Computed values

HfNb2P in Cmcm / MACE-MPA-0 (machine-learned potential) / lowest optical phonon at the zone centre (negative if imaginary) 73.29 cm⁻¹
Zr5S8 in R-3m / GFN1-xTB (tight binding) (remark: doubtful: it relaxed to a cell whose proportions differ from the given one's by over 8%) / lowest optical phonon at the zone centre (negative if imaginary) 41.01 cm⁻¹
C28H30O2S2 in P-1, at 2 gigapascals / PET-MAD-S 1.6+D3(BJ) (machine-learned potential) / lowest optical phonon at the zone centre (negative if imaginary) 48.79 cm⁻¹
Cs2NaAgF6 in Fm-3m / DFT (PBEsol) / lowest optical phonon at the zone centre (negative if imaginary) -72.80 cm⁻¹
Ni5Cu4In2Sb in P3m1 / MACE-MPA-0 (machine-learned potential) / lowest optical phonon at the zone centre (negative if imaginary) 33.25 cm⁻¹
C6H2F4O2 in P21/c / PET-MAD-S 1.6+D3(BJ) (machine-learned potential) / lowest optical phonon at the zone centre (negative if imaginary) 35.21 cm⁻¹
AgSbS16F6 in C2/c, at 2 gigapascals / r2SCAN+D3(BJ) / lowest optical phonon at the zone centre (negative if imaginary) 27.80 cm⁻¹
BaCa3S4 in Cmmm / PET-OMat-S (machine-learned potential) / lowest optical phonon at the zone centre (negative if imaginary) 87.59 cm⁻¹
Cd2PbS3 in I4/mmm / SevenNet-l3i5 (machine-learned potential) / lowest optical phonon at the zone centre (negative if imaginary) -50.33 cm⁻¹
TaFeNi2 in I4/mmm / PET-OMat-S (machine-learned potential) / lowest optical phonon at the zone centre (negative if imaginary) 172.7 cm⁻¹
α-NbO2 / CAM-B3LYP / lowest optical phonon at the zone centre (negative if imaginary) 79.65 cm⁻¹
Ga5N3O3 in Pmm2 / DFT (PBEsol) / lowest optical phonon at the zone centre (negative if imaginary) 68.29 cm⁻¹